DFT results

reaction SiH2Cl2* → SiH2Cl* + Cl* on Ni-terminated δ-Ni2Si(100) (axes b < a < c) precovered with 5.7 Cl per nm², 1.05 nm² cell; harmonic transition-state theory on RPBE//rev-vdW-DF2 (remark: the layer rearranges into a higher form than its reference, and a lower one may exist; the barrier may be too high, as the path starts above the reactants' lowest state); log10(k1/s⁻¹), forward step, T = 200 °C: 3.3; log10(k1/s⁻¹), forward step, T = 300 °C: 5.0; log10(k1/s⁻¹), forward step, T = 400 °C: 6.1
reaction Al(N(CH3)2)2(Me-amd)* → Al(N(CH3)2)2* + Me-amd* on Al/Cu-terminated θ-CuAl2(101), Me-amd: N,N'-dimethylacetamidinate; harmonic transition-state theory on rev-vdW-DF2 (remark: this method missed its lab check on barriers; the surface itself rearranges); log10(k1/s⁻¹), forward step, T = 200 °C: 8.7; log10(k1/s⁻¹), forward step, T = 300 °C: 9.7; log10(k1/s⁻¹), forward step, T = 400 °C: 10.4; log10 of the reverse rate constant in s⁻¹ at 300 °C, per site at unit coverages: 9.7; log10 of the reactive uptake coefficient per gas-surface collision at T = 300 °C: 0.0
decomposition of surface-bound CH3OH to surface-bound CH3O and H on Ru(0001) with 9.8 coadsorbed CO per nm², 1.02 nm² cell; harmonic transition-state theory on RPBE//rev-vdW-DF2 (remark: the barrier may be too high, as the path starts above the reactants' lowest state); log10(k1/s⁻¹), forward step, T = 200 °C: 3.2; log10(k1/s⁻¹), forward step, T = 300 °C: 4.9; log10(k1/s⁻¹), forward step, T = 400 °C: 6.1; log10 of the reverse rate constant in s⁻¹ at 300 °C, per site at unit coverages: 2.6
the reaction Ta(CH3)3Cl2* → Ta(CH3)2Cl2* + CH3* on Al-terminated Al3Ta(110) precovered with 3.6 CH3CH(CH2)CH3 per nm², 1.4 nm² cell; harmonic transition-state theory on rev-vdW-DF2 (remark: this method missed its lab check on clean surfaces' barriers; may be too fast, as any rise to the separated fragments isn't counted; DFT didn't follow the whole path); log10(k1/s⁻¹), forward step, T = 200 °C: -0.6; log10(k1/s⁻¹), forward step, T = 300 °C: 1.6; log10(k1/s⁻¹), forward step, T = 400 °C: 3.1; log10 of the probability of reaction per impinging gas molecule at 300 °C, provided the layer does not block it: -12.5
reaction Ti(CH3)2Cp2* → Ti(CH3)Cp2* + CH3* on Si/Ti-terminated Ti5Si3(0001); harmonic transition-state theory on RPBE//rev-vdW-DF2 (remark: the program warned about an electronic state); log10(k1/s⁻¹), forward step, T = 200 °C: 0.2; log10(k1/s⁻¹), forward step, T = 300 °C: 2.3; log10(k1/s⁻¹), forward step, T = 400 °C: 3.7; log10 of the reactive uptake coefficient per gas-surface collision at T = 300 °C: -14.6
the reaction CH3OH* → CH3* + OH* on Ir(111) precovered with 2.9 PF3 per nm², 1.03 nm² cell; harmonic transition-state theory on rev-vdW-DF2 (remark: this method missed its lab check on clean surfaces' barriers); log10(k1/s⁻¹), forward step, T = 200 °C: -6.3; log10(k1/s⁻¹), forward step, T = 300 °C: -2.9; log10(k1/s⁻¹), forward step, T = 400 °C: -0.4; log10 of the reverse rate constant in s⁻¹ at 300 °C, per site at unit coverages: -3.9; log10 of the probability of reaction per impinging gas molecule at 300 °C, provided the layer does not block it: -13.2
elementary step Si3H8* → SiH3SiHSiH3* + H* on the Si-terminated (10-12) surface of NbSi2 at a preadsorbed Si coverage of 13.7 nm⁻², 1.53 nm² cell; harmonic transition-state theory on r2SCAN+rVV10//rev-vdW-DF2 (remark: the same calculation in rev-vdW-DF2 missed its lab check on clean surfaces' barriers; the layer has a lower arrangement that the search missed); log10(k1/s⁻¹), forward step, T = 200 °C: 6.7; log10(k1/s⁻¹), forward step, T = 300 °C: 7.6; log10(k1/s⁻¹), forward step, T = 400 °C: 8.2; log10 of the reverse rate constant in s⁻¹ at 300 °C, per site at unit coverages: -1.9; log10 of the reactive uptake coefficient per gas-surface collision at T = 300 °C: -4.2
formation of Al* and H* from AlH* on a NiAl(100) slab with Al termination; harmonic transition-state theory on optB88-vdW//rev-vdW-DF2 (remark: the same calculation in rev-vdW-DF2 missed its lab check on barriers); log10(k1/s⁻¹), forward step, T = 200 °C: 8.3; log10(k1/s⁻¹), forward step, T = 300 °C: 9.1; log10(k1/s⁻¹), forward step, T = 400 °C: 9.7; log10 of the reverse rate constant in s⁻¹ at 300 °C, per site at unit coverages: 7.0
H transfer to the surface (SiH3CH3* → SiH2CH3* + H*) on the Si-terminated TaSi2(10-12) slab with a preadsorbed I layer of 6.5 atoms nm⁻², 1.53 nm² cell; harmonic transition-state theory on RPBE//rev-vdW-DF2 (remark: the surface itself rearranges; an adsorbed state may be short-lived; the barrier may be far too high, as the path may not begin at the reactant's lowest pose; the layer rearranges into a higher form than its reference, and a lower one may exist; the search may have missed a lower arrangement of the layer; the barrier may be far too high, as the top wasn't joined to the reactant; getting through the layer probably has a higher barrier; no saddle, as the path falls straight to the products; the reactant is unbound in this method, so this means little); log10(k1/s⁻¹), forward step, T = 200 °C: -11.6; log10(k1/s⁻¹), forward step, T = 300 °C: -7.9; log10(k1/s⁻¹), forward step, T = 400 °C: -5.3
surface step ZrCl4* + H* → ZrCl3* + HCl* on the Al-terminated (110) surface of D0_23 ZrAl3; harmonic transition-state theory on RPBE//rev-vdW-DF2; 200 °C forward rate constant per site at unit coverages, log10(k/s⁻¹): -9.5; 300 °C forward rate constant per site at unit coverages, log10(k/s⁻¹): -5.3; 400 °C forward rate constant per site at unit coverages, log10(k/s⁻¹): -2.3; log10 of the reverse rate constant in s⁻¹ at 300 °C, per site at unit coverages: 10.1
SiOC(CF3)(CHC(CF3)(O))* → hfac* + Si* on the Rh(100) surface, hfac: hexafluoroacetylacetonate; harmonic transition-state theory on r2SCAN+rVV10//rev-vdW-DF2 (remark: the same calculation in rev-vdW-DF2 missed its lab check on barriers; the barrier may be too low, as DFT didn't follow the whole path); log10(k1/s⁻¹), forward step, T = 200 °C: 7.2; log10(k1/s⁻¹), forward step, T = 300 °C: 8.2; log10(k1/s⁻¹), forward step, T = 400 °C: 8.9; log10 of the reverse rate constant in s⁻¹ at 300 °C, per site at unit coverages: 3.9
reaction HfI4* + H* → HfI3* + HI* on the Hf/N-terminated HfN(100) surface; harmonic transition-state theory on RPBE//rev-vdW-DF2 (remark: freeing the products takes more than this barrier; a reactant or product has no intact minimum); 200 °C forward rate constant per site at unit coverages, log10(k/s⁻¹): -13.7; 300 °C forward rate constant per site at unit coverages, log10(k/s⁻¹): -8.9; 400 °C forward rate constant per site at unit coverages, log10(k/s⁻¹): -5.5
reaction TiCpCl3* → TiCpCl2* + Cl* on Al-terminated Al3Ti(110) precovered with 17.1 H per nm², 1.4 nm² cell; harmonic transition-state theory on optB88-vdW//rev-vdW-DF2 (remark: the same calculation in rev-vdW-DF2 missed its lab check on clean surfaces' barriers; the layer rearranges into a higher form than its reference, and a lower one may exist; the search may have missed a lower arrangement of the layer; may be too fast, as any rise to the separated fragments isn't counted); log10(k1/s⁻¹), forward step, T = 200 °C: 10.4; log10(k1/s⁻¹), forward step, T = 300 °C: 10.8; log10(k1/s⁻¹), forward step, T = 400 °C: 11.1
the reaction SiHCl3* → SiCl3* + H* on Si-terminated NiSi2(111) precovered with 1.7 PF3 per nm², 1.15 nm² cell; harmonic transition-state theory on r2SCAN+rVV10//rev-vdW-DF2 (remark: the same calculation in rev-vdW-DF2 missed its lab check on clean surfaces' barriers; may be too fast, as any rise to the separated fragments isn't counted); log10(k1/s⁻¹), forward step, T = 200 °C: 7.8; log10(k1/s⁻¹), forward step, T = 300 °C: 8.5; log10(k1/s⁻¹), forward step, T = 400 °C: 9.1; log10 of the probability of reaction per impinging gas molecule at 300 °C, provided the layer does not block it: -4.0
reaction Ni(CH3CH(CH2)CH3)(tmeda)Cl* → Ni(CH3C(CH2)CH3)(tmeda)Cl* + H* on Al-terminated Ni2Al3(10-11), tmeda: tetramethylethylenediamine; harmonic transition-state theory on r2SCAN+rVV10//rev-vdW-DF2 (remark: the same calculation in rev-vdW-DF2 missed its lab check on barriers; may include the slab's own magnetism; further bonds break past the saddle); log10(k1/s⁻¹), forward step, T = 200 °C: 4.0; log10(k1/s⁻¹), forward step, T = 300 °C: 5.6; log10(k1/s⁻¹), forward step, T = 400 °C: 6.8
the reaction RuCl4* + Si* → RuCl3* + SiCl* on Ru/Si-terminated CsCl-type RuSi(110) precovered with 14.4 Si per nm², 0.97 nm² cell; harmonic transition-state theory on rev-vdW-DF2 (remark: this method missed its lab check on clean surfaces' barriers; the surface itself rearranges; an adsorbed state may be short-lived; only an estimate, as no saddle converged); 200 °C forward rate constant per site at unit coverages, log10(k/s⁻¹): -17.1; 300 °C forward rate constant per site at unit coverages, log10(k/s⁻¹): -11.6; 400 °C forward rate constant per site at unit coverages, log10(k/s⁻¹): -7.8
the reaction SiH3N(CH3)2* → N(CH3)2* + SiH3* on Si-terminated C54-TiSi2(111) precovered with 8.8 Br per nm², 1.36 nm² cell; harmonic transition-state theory on r2SCAN+rVV10//rev-vdW-DF2 (remark: the same calculation in rev-vdW-DF2 missed its lab check on clean surfaces' barriers; the surface itself rearranges; an adsorbed state may be short-lived; it may split as it lands; the layer has a lower arrangement that the search missed; the layer rearranges into a higher form than its reference, and a lower one may exist; the search may have missed a lower arrangement of the layer; may include a further rebuilding of the surface; the layer is metastable; only an estimate, as no saddle converged; may be too fast, as any rise to the separated fragments isn't counted); log10(k1/s⁻¹), forward step, T = 200 °C: -12.7; log10(k1/s⁻¹), forward step, T = 300 °C: -8.8; log10(k1/s⁻¹), forward step, T = 400 °C: -6.1
elementary step MoCl5* → MoCl4* + Cl* on Si-covered Mo(321) with 5.4 preadsorbed Si atoms per nm², 1.11 nm² cell; harmonic transition-state theory on r2SCAN+rVV10//rev-vdW-DF2 (remark: the same calculation in rev-vdW-DF2 missed its lab check on clean surfaces' barriers; an adsorbed state may be short-lived; it may split as it lands; may be too fast, as any rise to the separated fragments isn't counted); log10(k1/s⁻¹), forward step, T = 200 °C: 11.9; log10(k1/s⁻¹), forward step, T = 300 °C: 12.0; log10(k1/s⁻¹), forward step, T = 400 °C: 12.1
the reaction AlH3(N(CH3)3)* → AlH3* + N(CH3)3* on Al-terminated RuAl(100) precovered with 2.5 Me-amd per nm², 1.61 nm² cell, Me-amd: N,N'-dimethylacetamidinate; harmonic transition-state theory on r2SCAN+rVV10//rev-vdW-DF2 (remark: the same calculation in rev-vdW-DF2 missed its lab check on clean surfaces' barriers; only an estimate, as no saddle converged; may be too fast, as any rise to the separated fragments isn't counted); log10(k1/s⁻¹), forward step, T = 200 °C: 7.6; log10(k1/s⁻¹), forward step, T = 300 °C: 8.7; log10(k1/s⁻¹), forward step, T = 400 °C: 9.4
surface reaction SiI2N(C(CH3)(NCH3))(CH3)(ads) → Me-amd(ads) + SiI2(ads) on CoSi2(110) (Co/Si termination), Me-amd: N,N'-dimethylacetamidinate; harmonic transition-state theory on optB88-vdW//rev-vdW-DF2 (remark: the same calculation in rev-vdW-DF2 missed its lab check on barriers); log10(k1/s⁻¹), forward step, T = 200 °C: 7.2; log10(k1/s⁻¹), forward step, T = 300 °C: 8.2; log10(k1/s⁻¹), forward step, T = 400 °C: 8.8
reaction Co(acac)3* → Co(CH3C(O)CHC(CH2)O)(acac)2* + H* on Co/Si-terminated CoSi(100) precovered with 2.6 CH3 per nm², 1.56 nm² cell, acac: acetylacetonate; harmonic transition-state theory on optB88-vdW//rev-vdW-DF2 (remark: the same calculation in rev-vdW-DF2 missed its lab check on clean surfaces' barriers; may be too fast, as any rise to the separated fragments isn't counted); log10(k1/s⁻¹), forward step, T = 200 °C: 4.8; log10(k1/s⁻¹), forward step, T = 300 °C: 6.0; log10(k1/s⁻¹), forward step, T = 400 °C: 6.9
reaction SiCH3* → CH3* + Si* on Ni/Si-terminated NiSi(010) (axes b < a < c); harmonic transition-state theory on r2SCAN+rVV10//rev-vdW-DF2 (remark: the same calculation in rev-vdW-DF2 missed its lab check on barriers); log10(k1/s⁻¹), forward step, T = 200 °C: 3.6; log10(k1/s⁻¹), forward step, T = 300 °C: 5.1; log10(k1/s⁻¹), forward step, T = 400 °C: 6.1; log10 of the reverse rate constant in s⁻¹ at 300 °C, per site at unit coverages: 4.9
the reaction AlCl3* → AlCl2* + Cl* on Al/Co-terminated CoAl(110) precovered with 3.3 PF3 per nm², 0.91 nm² cell; harmonic transition-state theory on RPBE//rev-vdW-DF2 (remark: may be too fast, as any rise to the separated fragments isn't counted; further bonds break past the saddle); log10(k1/s⁻¹), forward step, T = 200 °C: 8.4; log10(k1/s⁻¹), forward step, T = 300 °C: 9.2; log10(k1/s⁻¹), forward step, T = 400 °C: 9.8; log10 of the probability of reaction per impinging gas molecule at 300 °C, provided the layer does not block it: -6.0
reaction Pt(CH3)3(Cp)* → Pt(cyclo[CCHCHCHCH])(CH3)3* + H* on Si-terminated PtSi(011) (axes b < a < c) precovered with 5.7 I per nm², 1.58 nm² cell; harmonic transition-state theory on RPBE//rev-vdW-DF2 (remark: the surface itself rearranges; the layer rearranges into a higher form than its reference, and a lower one may exist; may be too fast, as any rise to the separated fragments isn't counted; the reactant is unbound in this method, so this means little); log10(k1/s⁻¹), forward step, T = 200 °C: -23.4; log10(k1/s⁻¹), forward step, T = 300 °C: -17.3; log10(k1/s⁻¹), forward step, T = 400 °C: -13.0